Task: estimate the SCAN result for a neutral Pd vacancy in PdNi (space group P-6m2) (36-atom cell, Ni-rich) (remark: doubtful: it includes the strain energy of another functional's geometry).
Answer: formation energy -0.66 eV

Task: estimate the PBEsol+D3(BJ) result for a V_H⁰ center in inverse perovskite LiBaH₃ (40-atom supercell, elemental reference states) (remark: doubtful: it includes the strain energy of another functional's geometry).
Answer: formation energy 1.39 eV

Q: What does SevenNet-l3i5 (machine-learned potential) give for a neutral Si-on-Ge antisite (site 2 of 2) in Ge2SiN4 (space group Cc) (28-atom cell, from the pure elements)?
A: The formation energy is -2.42 eV.

Q: What does revPBE give for a V_Zr⁰ center (4-fold site) in Zr₃GeO₈ (space group I4̄2m, No. 121) (24-atom supercell, elemental reference states)?
A: The formation energy is 15.66 eV.

Task: estimate the optB88-vdW result for a neutral Ba vacancy in BaPtSi3 (space group I4mm) (25-atom cell, from the pure elements) (remark: doubtful: it includes the strain energy of another functional's geometry).
Answer: formation energy 3.28 eV

Task: estimate the PBEsol result for a V_Ge⁰ center (next to 1 Ge and 3 Si) in ordered Si₀.₃₇₅Ge₀.₆₂₅ (space group P4̄2m, No. 111) (biaxially strained by -1% in the (001) plane, supercell of 32 atoms, silicon-rich) (remark: doubtful: it includes the strain energy of another functional's geometry).
Answer: formation energy 3.33 eV

Q: What does PET-OMAD-S (machine-learned potential) give for a neutral S vacancy in PdPt3S4 (space group Fmmm) (24-atom cell, from the pure elements)?
A: The formation energy is 3.80 eV.

Task: estimate the SevenNet-0+D3(BJ) (machine-learned potential) result for a V_Se⁰ center (site 1 of 7) in ordered GaTe₀.₁₂₅Se₀.₈₇₅ (space group P3m1, No. 156) (48-atom supercell, elemental reference states).
Answer: formation energy 2.38 eV